Computed values

According to r2SCAN meta-GGA, Ca2YPt4Ge3 (space group No. 115) has a plasma frequency of 3.53 eV, a rms Fermi velocity of 4.71 ×10⁵ m/s, a resistivity times mean free path of 19.2 ×10⁻¹⁶ Ω m², a lowest plasma frequency of 2.98 eV, a highest plasma frequency of 3.78 eV and a resistivity times mean free path along best axis of 16.4 ×10⁻¹⁶ Ω m².

At the r²SCAN+rVV10 shifted to the HSE06 gap level, C10H40Mn2N10S6Sn2 (space group No. 2) shows a refractive index at 589 nm (at 25° from b) of 1.78, a refractive index at 589 nm (at 43° from c) of 1.83 and a refractive index at 589 nm (at 46° from a) of 1.87.

According to r²SCAN+rVV10 shifted to the HSE06 gap, AcUS4 (space group No. 15) has a calculated onset above band gap of 0.12 eV, an onset of direct absorption at 10 per μm of 3.10 eV, a direct absorption at 589 nm of 0.00 per μm and an efficiency of an ideal solar cell 0.5 μm thick by direct absorption of 10.4 %.

According to r2SCAN meta-GGA, Ni5Ir (space group Cm) has a states at the Fermi level of 1.36 per eV per atom.

According to r²SCAN+rVV10, CsTlTiCl6 (space group No. 149) has an electrons per atom (filled shells, Cs 5p) of 6.0, a band centre from the valence band top (filled shells, Cs 5p) of -6.52 eV, an electrons per atom (filled shells, Tl 6s) of 1.9, a band centre from the valence band top (filled shells, Tl 6s) of -2.75 eV, an electrons per atom (filled shells, Tl 6p) of 0.7 and an electrons per atom (filled shells, Ti 3d) of 2.4.

At the r2SCAN meta-GGA level, TiTaMoRh (space group No. 216) shows a states at the Fermi level per eV per atom of its element (Ti 3d) of 0.35, a states at the Fermi level per eV per atom of its element (Ta 5d) of 0.29, a states at the Fermi level per eV per atom of its element (Mo 4d) of 0.24 and a states at the Fermi level per eV per atom of its element (Rh 4d) of 0.31.

According to r²SCAN+rVV10, K3LaSc2Te6 (space group C2/m) has an electrons per atom (filled shells, Te 5s) of 1.8, a band centre from the valence band top (filled shells, Te 5s) of -10.16 eV, an electrons per atom (filled shells, Te 5p) of 4.9 and a band centre from the valence band top (filled shells, Te 5p) of -1.75 eV.

At the r²SCAN+rVV10 level, K2BaCeSe4 (space group No. 10) shows an electron mass (along b) of 7.1 m_e.

According to r2SCAN meta-GGA, NiIr2Ga3 (space group No. 164) has an electrons per atom (filled shells, Ga 4p) of 2.2 and a band centre from the Fermi level (filled shells, Ga 4p) of -5.22 eV.

According to r2SCAN meta-GGA, ZrGeSb (space group No. 129) has a states at the Fermi level per eV per atom of its element (Zr 4d) of 0.52, a states at the Fermi level per eV per atom of its element (Ge 4s) of 0.017, a states at the Fermi level per eV per atom of its element (Ge 4p) of 0.15, a states at the Fermi level per eV per atom of its element (Sb 5s) of 0.010 and a states at the Fermi level per eV per atom of its element (Sb 5p) of 0.22.

At the r²SCAN+rVV10 level, Ag(C2H6N2S)(CN) (space group No. 2) shows an electrons per atom (filled shells, Ag 4d) of 9.8, a band centre from the valence band top (filled shells, Ag 4d) of -3.05 eV, an electrons per atom (filled shells, C 2p) of 2.5, a band centre from the valence band top (filled shells, C 2p) of -5.45 eV, an electrons per atom (filled shells, N 2p) of 3.7 and a band centre from the valence band top (filled shells, N 2p) of -5.24 eV.

At the r²SCAN+rVV10 level, Cs2AgBr7 (space group No. 139) shows an electrons per atom (filled shells, Cs 5p) of 6.0, a band centre from the valence band top (filled shells, Cs 5p) of -7.67 eV, an electrons per atom (filled shells, Ag 4d) of 9.6, a band centre from the valence band top (filled shells, Ag 4d) of -4.04 eV, an electrons per atom (filled shells, Br 4p) of 5.3 and a band centre from the valence band top (filled shells, Br 4p) of -2.51 eV.